First-principles data

According to optB88-vdW, a (110) slab of Nb-V-Mo compound NbV2Mo (P4/mmm) (film thickness 4.3 Å) has a WF of 4.80 eV.
At the HISS level, a (111)-cut slab of platinum (t ≈ 9 Å, outermost Pt atoms replaced with Co) (remark: doubtful: the cells may be in different spin or electronic states, so their differences needn't come from the stated change) shows a WF of 4.53 eV.
At the r²SCAN+rVV10 level, a (110) slab of lanthanum nickel silicide (La2Ni3Si2) (C2/m) (film thickness 10.4 Å) shows a WF of 3.04 eV.
According to r2SCAN, a (101)-cut slab of Sc-Zr-Ga compound Sc2ZrGa2 (slab thickness of about 12 Å, indexed in the ordered cell, Ga atoms nearest the surface replaced with In) has a WF of 3.47 eV.
At the HSE06 level, a (001) film of AuAg4 (about 10 Å thick ({100} on the underlying cubic axes), with Li for the outermost Ag) shows a WF of 2.85 eV.
At the HISS level, a (010) slab of Ru-Ag-Cu compound Ru2AgCu3 (Amm2) (film thickness 3.8 Å) shows a WF of 4.22 eV.
At the SOGGA level, a (110)-cut slab of chromium manganese iridium silicide (CrMnIrSi) (t ≈ 8 Å, outermost Cr atoms replaced with Nb) (remark: doubtful) shows a WF of 4.49 eV.
According to SG4, the (101) surface of Pd4Ag3 (I4/mmm) (8.3 Å film) has a WF of 4.51 eV.
At the mTASK level, a (11-20) slab of Rh-Pt-Ga compound RhPt2Ga2 (P-3m1) (film thickness 8.2 Å) shows a WF of 4.44 eV.
According to AM05, a (110) slab of Sc-Ru-Ag compound Sc3RuAg2 (P4/mmm) (film thickness 6.9 Å) has a WF of 3.16 eV.
At the r²SCAN+SOC level, a (11-20) slab of Sc-Ir-Zn compound Sc2Ir3Zn (P-3m1) (film thickness 13.3 Å) shows a WF of 4.38 eV.
At the HSEsol level, the (001) surface of Ni2AuGa (Pmma) (12.3 Å film) shows a WF of 4.95 eV.
According to PBEsol, a (010) slab of Co-Pt-Cu-Al compound Co2Pt4CuAl (Cm) (film thickness 6.8 Å) has a WF of 4.85 eV.
At the HSE06 level, a (110) slab of Ta-Au compound Ta8Au (I4/mmm) (film thickness 6.8 Å) shows a WF of 4.80 eV.
According to PBEsol, a (11-20) slab of Sr-Pt-Al compound Sr2PtAl (R3m) (film thickness 6.5 Å) has a WF of 2.94 eV.
At the LDA level, a (100)-cut slab of Au-Ag-In compound Au4Ag5In (slab thickness of about 7 Å, indexed in the ordered cell, Ag atoms nearest the surface replaced with Pt) (remark: doubtful) shows a WF of 5.39 eV.